crystal, space group, method, remark, density of states within about 0.2 eV of the Fermi energy [states/eV per atom]
LaCuP, P63/mmc, r2SCAN meta-GGA, "doubtful: the average over energy may be far from the value at the Fermi level itself, and can even change the other way", 0.699